Simulation summary

crystal & space group & method & remark & result \\
\hline
Pt4I5Br3 & P1 & MGGAC & doubtful & hole effective mass (harmonic mean over directions) 2.591 m0 \\
CaZrO3 & R3c & LDA & doubtful & hole effective mass (harmonic mean over directions) 1.938 m0 \\
BaHfSe3 & R-3c & PBEsol & - & hole effective mass (harmonic mean over directions) 0.199 m0 \\
KSbS2 & P-3m1 & r2SCAN & - & hole effective mass (harmonic mean over directions) 0.953 m0 \\
SrTiIrGa & F-43m & TM & - & hole effective mass (harmonic mean over directions) 0.456 m0 \\
Zn2SbBr & I-42d & r2SCAN+rVV10 & doubtful & hole effective mass (harmonic mean over directions) 0.705 m0 \\
Ba2CuAgCd2S5 & Cm & HISS & - & hole effective mass (harmonic mean over directions) 0.625 m0; mixing energy relative to Ba2Cu2Cd2S5 and Ba2Ag2Cd2S5 in the C2/m structure 5.421 meV atom⁻¹ \\
Na4LiInO4 & C2 & GAM & doubtful & hole effective mass (harmonic mean over directions) 2.151 m0 \\